Calculated properties

Cd2HgSSe2 in Cmc2_1 by Stillinger-Weber (force field) -> G_Hill 29.13 GPa, isotropic Young's modulus in the Voigt–Reuss–Hill (VRH) scheme 74.61 GPa, Hill-averaged Poisson ratio 0.280, speed of sound (longitudinal, polycrystalline) 3.877 km s⁻¹, speed of sound (shear waves, polycrystal) 2.142 km s⁻¹, Debye temperature derived from elastic moduli 237.4 K
Fe5Hg in Cmmm by MACE-MPA-0 (machine-learned potential) -> G_Hill 61.03 GPa, isotropic Young's modulus in the Voigt–Reuss–Hill (VRH) scheme 162.6 GPa, Hill-averaged Poisson ratio 0.332, speed of sound (longitudinal, polycrystalline) 4.945 km s⁻¹, speed of sound (shear waves, polycrystal) 2.480 km s⁻¹, Debye temperature derived from elastic moduli 348.8 K
Ca4HgPb2 in R-3m by N12 -> G_Hill 19.47 GPa, isotropic Young's modulus in the Voigt–Reuss–Hill (VRH) scheme 48.23 GPa, elastic constant C11 59.86 GPa, elastic constant C12 17.81 GPa, elastic constant C13 15.51 GPa, elastic constant C33 59.43 GPa
CuGa2Te4 in P-42m by PET-MAD-S 1.6 (machine-learned potential) -> G_Hill 18.07 GPa, isotropic Young's modulus in the Voigt–Reuss–Hill (VRH) scheme 46.60 GPa, elastic constant C11 54.16 GPa, elastic constant C12 30.61 GPa, elastic constant C13 28.59 GPa, elastic constant C33 48.89 GPa
CsKGe2H6 in Pm, at the lattice parameters of RbKGe2H6 by PET-OMat-S (machine-learned potential) -> G_Hill 4.68 GPa, isotropic Young's modulus in the Voigt–Reuss–Hill (VRH) scheme 12.64 GPa, Hill-averaged Poisson ratio 0.351, speed of sound (longitudinal, polycrystalline) 2.667 km s⁻¹, speed of sound (shear waves, polycrystal) 1.277 km s⁻¹, Debye temperature derived from elastic moduli 161.0 K
Ti4InC2O in P-6m2 by MACE-MPA-0 (machine-learned potential) -> G_Hill 78.67 GPa, isotropic Young's modulus in the Voigt–Reuss–Hill (VRH) scheme 202.5 GPa, elastic constant C11 292.6 GPa, elastic constant C12 98.66 GPa, elastic constant C13 83.06 GPa, elastic constant C33 313.4 GPa
RhCuSn3 in I4mm by PET-OMat-S (machine-learned potential) -> G_Hill 10.49 GPa, isotropic Young's modulus in the Voigt–Reuss–Hill (VRH) scheme 29.85 GPa, elastic constant C11 94.30 GPa, elastic constant C12 63.88 GPa, elastic constant C13 45.83 GPa, elastic constant C33 87.32 GPa
Na2ThAs2 in P-3m1 by r2SCAN -> G_Hill 29.89 GPa, isotropic Young's modulus in the Voigt–Reuss–Hill (VRH) scheme 73.87 GPa, elastic constant C11 100.2 GPa, elastic constant C12 29.72 GPa, elastic constant C13 27.15 GPa